## 6H-ZnS in P63mc, Cl substituting for S (site 2 of 3), 5.56% Cl
PBEsol results
unit-cell parameter a: 3.810 Å
cell length c: 18.71 Å
⟨d⟩ from the doped site to its 4 NNs: 2.519 Å
relative change in volume per atom: 2.103 %